Calculated properties

DFT-r2SCAN predicts that Ge at the fcc Rh Σ5 (310)[001] symmetric tilt GB (energetically preferred interstitial position, 0.91 nm² of boundary area per solute atom) (remark: this method missed its lab check) has a solute binding energy relative to a substitutional site in bulk Rh, negative if bound of -0.19 eV.

DFT-HSE06 predicts that an O vacancy holding one H (charge 0; as H on metal; the missing O was bonded to 1 In and 2 Ga; nearest metals Ga at 1.8 Å, In at 2.1 Å, Ga at 2.8 Å, In at 3.5 Å and Ga at 3.7 Å) in amorphous ternary oxide containing indium and gallium in a mole ratio of 1 to 1 (remark: not checked against measurements; a learned potential made the glass; it may ionize in a larger cell) has an energy of charge state q minus the mean energy of states q−1 and q+1 (q is never stable when positive) of 0.87 eV.

r²SCAN on HSE06 geometries predicts that Be on Al's site next to Ge on Al's site in wurtzite AlN [P63mc] (charge +1, spin 1/2, about C1 symmetry, nucleus: Al with 4 N at 1.86 to 1.90 Å, 1.88 Å from the atom with the most spin) (remark: the isotropic part lacks core polarization) has a ²⁷Al Fermi contact coupling A_iso of -28.4 MHz and a ²⁷Al dipolar hyperfine coupling b (A_∥ = a_iso + 2b) of 0.88 MHz.

r²SCAN+rVV10//rev-vdW-DF2 gives the reaction 2 Ni(dmap)2(g) + SiH2I2(g) → Ni2Si(s) + 2 Hdmap(g) + 2 CH3N(CH3)CH2C(CH3)O(g) + H2(g) + I2(g) (Hdmap: 1-dimethylamino-2-propanol, dmap: 1-dimethylamino-2-propoxide) (remark: this method missed its lab check, putting depositions too far uphill) an electronic reaction energy ΔE_r of 0.45 eV, a reaction Gibbs energy at 200 °C with all gaseous species at partial pressures of 1 bar of -2.59 eV, a reaction Gibbs energy at 300 °C with all gaseous species at partial pressures of 1 bar of -3.18 eV and a reaction Gibbs energy at 400 °C with all gaseous species at partial pressures of 1 bar of -3.76 eV.

rev-vdW-DF2 predicts that Mo(C6H6)* dissociation into Mo* and C6H6* on O-precovered Mo(321) (16.2 O/nm²) (slab area 1.11 × 10⁻¹⁴ cm² per cell) (remark: this method puts whole depositions too far uphill; an adsorbed state may be short-lived) has a ΔE of reaction with adsorbates at infinite separation of 1.92 eV.

rev-vdW-DF2 predicts that atomic O adsorbed on Ru/Si-terminated CsCl-type RuSi(110) precovered with 12.3 O per nm² (slab area 0.97 × 10⁻¹⁴ cm² per cell) (remark: the surface itself rearranges; the layer rearranges into a higher form than its reference, and a lower one may exist; the layer has a lower arrangement that the search missed; the search may have missed a lower arrangement of the layer; may include a further rebuilding of the surface) has a nearest-neighbour O_ads–Si_surf distance of 1.68 angstrom and a nearest-neighbour O_ads–Ru_surf distance of 2.00 angstrom.

DFT-r2SCAN gives Cu diffusion along the Si-terminated 3C-SiC(111)/Rh(111) coincidence interface (lattices matched 4:3 by surface cells, in-plane rotation 30°, SiC lattice strained to fit by 0.7% and 0.7%) (remark: this method missed its lab check; an idealized interface) an activation enthalpy of diffusion in the [-101] direction, including any defect formation enthalpy of 2.99 eV and an activation enthalpy of diffusion in the [1-21] direction, including any defect formation enthalpy of 2.99 eV.

harmonic transition-state theory on rev-vdW-DF2 gives the elementary step CH3OH* → CH2OH* + H* on O-covered Ir(111) with 9.7 preadsorbed O atoms per nm² (slab area 1.03 × 10⁻¹⁴ cm² per cell) (remark: this method missed its lab check on clean surfaces' barriers; the layer rearranges into a higher form than its reference, and a lower one may exist; the barrier may be too high, as the path starts above the reactants' lowest state; the search may have missed a lower arrangement of the layer) a log10 of the rate constant of the forward reaction in s⁻¹ at 200 °C of 0.6, a log10 of the rate constant of the forward reaction in s⁻¹ at 300 °C of 2.7, a log10 of the rate constant of the forward reaction in s⁻¹ at 400 °C of 4.3 and a log10 of the reverse rate constant in s⁻¹ at 300 °C, per site at unit coverages of 8.0.

PBEsol on r²SCAN+rVV10 geometries gives a t-ZrO2 (101) slab in vacuum (P42/nmc, 6 cation layers) (indexing cell: 3.6 × 3.6 × 5.2 Å, surfaces: bare, defects per 45 Å² cell: 2 Nd_Zr and 1 V_O, dopant position: outermost cation layer) (remark: the same calculation in r2SCAN+rVV10 missed its lab check; the doped film is only metastable with the dopants in the middle; includes a rearrangement of a face with the dopants in the middle) a Nd segregation energy relative to the central layer of the film, negative for favorable segregation of -0.763 eV per Nd.

PBEsol ΔSCF on r²SCAN+rVV10 geometries predicts that an N atom (in C10H31N5Ta; bonded to 2 C and Ta; one of 4 alike) of reacted Ta(NMe2)5 (turned into C10H31N5Ta (with H from the slab, on O)) on hydroxylated monoclinic ZrO2(-111) surface (4.5 bridging OH/nm²) (adsorbate coverage of 0.75 per nm²) (remark: not checked against measurements; other products may be lower) has a core-level N 1s binding-energy shift relative to N bonded to 2 C and Ta in gaseous Ta(NMe2)5, a mean over 5 such atoms of -0.40 eV.

r²SCAN on HSE06 geometries predicts that fluorine replacing oxygen paired with lanthanum replacing hafnium in zircon-type HfSiO4 (charge -1, spin 1/2, about Cs symmetry, nucleus: F with 1 Si at 1.85 Å, 1 Hf at 2.37 Å and 1 La at 2.42 Å, part of the defect, 1.85 Å from the atom with the most spin) (remark: this charge is never the stable one) has an atomic spin population (Voronoi partitioning) of -0.001 electrons.

DFT-r2SCAN gives interstitial silicon diffusion in cubic HfC [Fm-3m] (remark: not checked against measurements) a 3D migration barrier of 2.49 eV and a solution energy at the highest saddle point, relative to bulk Si of 8.11 eV.

optB88-vdW//rev-vdW-DF2 predicts that the surface reaction Al(C2H5)Cl2* → Al(C2H5)Cl* + Cl* over θ-CuAl2(101) (Al/Cu termination) (remark: the same calculation in rev-vdW-DF2 missed its lab check; the top lies below the separated reactants or products) has an activation energy from the adsorbed reactant of 0.05 eV and an apparent activation barrier, referenced to the gas-phase reactant of -1.49 eV.

ωB97X-D3(BJ) predicts that the product complex of the gas-phase ligand exchange Ru(Me-amd)2(CO)2 + AlCl3 → Ru(Me-amd)Cl(CO)2 + Al(Me-amd)Cl2 (singlet; Me-amd: N,N'-dimethylacetamidinate) has an entropy change from the isolated reactants at 298 K and 1 bar of -226.5 J/(mol K), a d(N–Al) of the additional bond between the reactants of 1.98 angstrom, a Mayer bond order of the additional N–Al bond between the two reactants of 0.62 and a sum of Hirshfeld atomic charges Σq over the fragment from reactant 1 of 0.53 e.

RPBE on r²SCAN+rVV10 geometries predicts that one Ta atom on free-standing pristine monolayer 1H-WSe2, at 4% biaxial tension (remark: not checked against measurements; may not be converged; a trap on the path costs more to leave) has a trans-sheet penetration energy barrier measured from the as-landed position of 0.75 eV.

DFT-HSE06 predicts that a Ga DB (3 N back-bonds) with Zn on the Ga site, SiO2 on polar GaN, near-interface (Ga-face GaN(0001)/SiO2, interface no. 1, 0.7 Å on the GaN side) (remark: one site in one model; shallow levels aren't counted) has a defect charge q stable over the whole GaN bandgap of 0.00 e.